SnSbTe [P-3m1], wavelength: 300, thickness: 10 by DFT (PBEsol) -> minimum plasma frequency over polarization directions 1.37 eV, second-highest principal plasma energy divided by the highest 1, R at 300 nm 59 %, quasi-static Q_LSPR (−ε_1/ε_2) at 300 nm 0.93, lightness index L* 88, CIE a* -2